First-principles data

Within r2SCAN+rVV10//rev-vdW-DF2, transfer of PF from adsorbed Mo(PF) to the Mo(110) surface, leaving a Mo adatom (remark: the same calculation in rev-vdW-DF2 missed its lab check) is found to have an Ea from the adsorbed reactant of 0.83 eV.
the C–H activation step C5H6(a) → C5H5(a) + H(a) on the Al-terminated (110) facet of Al₃Ta was studied in RPBE//rev-vdW-DF2, where its Ea from the adsorbed reactant equals 0.66 eV and its ETS − E(gas-phase reactant) equals 0.60 eV.
the loss of one N atom from adsorbed CH₃N to the Rh(111) surface, leaving CH₃* and N* was studied in rev-vdW-DF2 (remark: this method missed its lab check), where its Ea from the adsorbed reactant equals 1.60 eV.
the surface reaction CH₃NH₂_ads → CH₃NH_ads + H_ads on NiSi(111), Ni/Si termination was studied in RPBE//rev-vdW-DF2, where its Ea from the adsorbed reactant equals 0.83 eV and its ETS − E(gas-phase reactant) equals -0.03 eV.